Within r2SCAN, an O atom (neighbours Zn at 1.97 Å (which has 3 O), Zn at 1.97 Å (4 O), In at 2.21 Å (6 O), Zn at 2.23 Å (5 O); 3.24 Å from the defect) at an O vacancy with one H 2.1 Å away (charge 0; as H on metal; the missing O was bonded to 4 Zn; the metals nearest to the vacant site are Zn at 1.9 Å, Zn at 2.0 Å, Zn at 2.1 Å, Zn at 2.4 Å and Zn at 2.7 Å) in a-In-Zn-O (cation ratio In:Zn = 1:5) (remark: not checked against measurements; a learned potential made the glass; it may ionize in a larger cell; this form is never the stable one in HSE06) is found to have an isotropic ¹⁷O hyperfine constant a_iso of -35.2 MHz, a smallest-magnitude principal value of the ¹⁷O hyperfine tensor of -29.4 MHz, a ¹⁷O HFC tensor principal value of intermediate magnitude of -29.5 MHz and a largest-magnitude principal component of the oxygen-17 hyperfine interaction of -46.7 MHz.
F at a vacancy trap on the Al sublattice of titanium aluminum carbide Ti2AlC (space group P63/mmc) (F adjacent to 3 Ti) was studied in RPBE on rescaled r2SCAN geometries (remark: not checked against measurements), where its binding energy of interstitial fluorine to the vacancy excluding ZPE (positive for attraction) equals 1.67 eV and its energy released when the vacancy captures an interstitial F atom (positive if exothermic, with r²SCAN zero-point correction) equals 1.65 eV.
A vacancy–Ta defect pair (v(Sn)–Ta(Sn)) in rutile SnO2 (charge -2, spin 1/2, about C1 symmetry, nucleus: Sn with 6 O at 1.97 to 2.10 Å, 5.07 Å from the atom with the most spin) was studied in r2SCAN on HSE06 geometries, where its Voronoi spin population of the atom equals 0.000 electrons.
a single Mo adatom on one layer of pseudomorphic Ru on Ta(110) was studied in r2SCAN+rVV10 (remark: not checked against measurements; the adatom is metastable, as it's lower once it enters or rearranges the surface; it may sink or react before it hops; the slab's magnetism may be an artefact; the clean slab's structure differs between functionals; the added element's arrangement is assumed), where its barrier for replacement of a surface-layer atom by the adatom (exchange process) equals 0.596 eV.
The band of the C-H stretch of CH bonded to two C and Rh (the higher in wavenumber of 2 such; 4 modes per cell) at the reacting site after the step RuCp2 → Ru(C5H5)* + C5H5* on Rh(111) with no preadsorbed species (simulation cell of 1.0 nm²) was studied in r2SCAN+rVV10 (remark: such values missed their lab check in r2SCAN+rVV10; the product may have lower forms), where its intensity-weighted band center in the harmonic approximation equals 3164 cm-1, its Morse estimate of the anharmonic vibrational wave number equals 3033 cm-1 and its ω_harm (D in place of H) equals 2342 cm-1.
Within r2SCAN, C_O with added H near the a-Al2O3/a-InGa3Zn2O8 interface (1.8 Å deep in a-InGa3Zn2O8, measured from interface 1) (remark: one site in one model; includes a wider rearrangement of the stack; an unsure charge correction; its depth differs with its charge; the passivant doesn't stay bonded at the defect; not checked against measurements) is found to have a hydrogen binding energy with respect to interstitial H 5.5 Å into amorphous InGa3Zn2O8 (positive = bound), Fermi level at the valence-band maximum of amorphous InGa3Zn2O8 of -0.89 eV, a binding energy relative to interstitial H 5.5 Å into amorphous InGa3Zn2O8, bound positive, midgap Fermi level of amorphous InGa3Zn2O8 of -0.89 eV and an Eb (positive if bound) vs. interstitial H 5.5 Å into amorphous InGa3Zn2O8, EF at the conduction band minimum of amorphous InGa3Zn2O8 of -0.89 eV.
Within PBEsol, tetragonal (P42/nmc) HfO2 co-doped with 12.5 at.% Sc and 6.25 at.% Mo (cation basis) (no applied stress, one SQS realization with cell contents Hf26Sc4Mo2O64) (remark: the same calculation in r2SCAN+rVV10 missed its lab check; the tetragonal cell is distorted, and is tetragonal only on average) is found to have a mean static k value at fixed strain of 33.0, a smallest principal value of εr^S (static) of 23.4, a median principal value of the static relative permittivity tensor, constant strain of 34.4 and an ε_max^S (static, largest principal value) of 41.1.
Substitutional Ca on the Ga site (Ca(Ga)) in β-Ga2O3 (space group C2/m) (6-coordinate Ga site, mean Ga–O bond length 2.00 Å, spin-only moments 1 μB (charge 0) and 0 μB (charge -1)) was studied in DD-r2SCAN (remark: such values missed their lab check), where its Franck–Condon relaxation energy in charge state 0 after a vertical transition from charge state -1 equals 1.21 eV, its mean number of phonons emitted (Huang–Rhys factor) on relaxing in charge state 0 from the charge -1 geometry equals 34, its effective harmonic phonon energy of the q = 0 potential energy curve in the 0/-1 configuration coordinate diagram equals 30 meV, its Franck–Condon relaxation energy in charge state -1 after a vertical transition from charge state 0 equals 1.45 eV, its mean number of phonons emitted (Huang–Rhys factor) on relaxing in charge state -1 from the charge 0 geometry equals 36 and its effective harmonic phonon energy of the q = -1 potential energy curve in the 0/-1 configuration coordinate diagram equals 36 meV.
Within PBEsol, the band of the O-H stretch of OH bonded to two Al (the lower in wavenumber of 2 such; 2 modes per cell) at the reacting site before the step O-H* + HfBr4 → O-HfBr3* + HBr on hydroxylated α-Al2O3(0001) surface with 15.3 bridging OH groups per nm² (simulation cell of 1.4 nm²) is found to have an average length of the stretching bonds of 0.973 angstrom.
Within DD-r2SCAN + one-dimensional multiphonon theory with HSE06 coupling, As on Si's site next to Zr on Si's site in alpha-quartz SiO2 (space group P3221) (net spin 1 μB at charge 0 and 0 μB at charge -1) (remark: one charge is never the lowest (negative U); such values missed their lab check badly, and real capture can be far faster) is found to have a direct non-radiative multiphonon capture cross-section for electrons at room temperature, defect initially in charge state 0 of 1.5e-23 cm².
Within rev-vdW-DF2, an ordered monolayer of the sulfonic acid C6H6O3S (R-SO3H → RSO3* + ½ H2, R = phenyl) on bare (100)-oriented copper surface (5.26 molecules per square nanometre, with 2 in the computational cell) is found to have an average number of bonds to the surface of 3 per molecule and a mean d(O_mol–Cu_surf) of 2.09 angstrom.
Within HSE06 at r2SCAN's lattice, a H–B defect pair (H(i)–B(Be)) in wurtzite BeO (charge 0, Cs symmetry, local vibrational mode: the 2nd highest of 3, a bend or wag of H across its bond to B) is found to have a harmonic wavenumber ν̃ of 1833 cm-1.
Within HSE06 on r2SCAN geometries, an O atom (bonded to 1 In and 2 Ga at 1.87 to 2.12 Å) in amorphous In-Ga oxide (In:Ga = 1:2) (defect-free, quenched sample 8) (remark: such values missed their lab check; a learned potential made the glass) is found to have a C_Q (e²qQ/h) of ¹⁷O of 5.35 MHz.
Na diffusion by exchange with a vacancy in Ti (space group P63/mmc) (replacing titanium, with a titanium-site vacancy as its partner) was studied in PBEsol on r2SCAN geometries (remark: the same calculation in r2SCAN missed its lab check on differences between solutes; a structure wasn't relaxed in its final electronic state), where its intrinsic diffusion activation energy (equilibrium vacancies) equals 2.53 eV and its activation energy for diffusion with a frozen-in vacancy concentration equals 0.32 eV.
Within LDA + Landauer transport, substitutional Co on the Al site of the Σ9(221)[1-10] symmetric tilt grain boundary in CsCl-type NiAl (solute coverage 1.35 atoms/nm²) (remark: the same calculation in r2SCAN missed its lab check on pure metals' clean boundaries; a lower structure may exist; what a magnetic solute adds depends strongly on the functional; may not be converged) is found to have a spin-up areal resistance of 2.19 fΩ m² and an AR_↓ of 2.38 fΩ m².
the gas-phase dissociative ionization e⁻ + Si(NMe2)(OEt) → Si(OEt) + NMe2⁺ (rearranged) + 2 e⁻ was studied in r2SCAN-D4//ωB97X-D3(BJ) (remark: not checked against measurements), where its minimum energy thermochemically required for the reaction at 0 K equals 9.71 eV.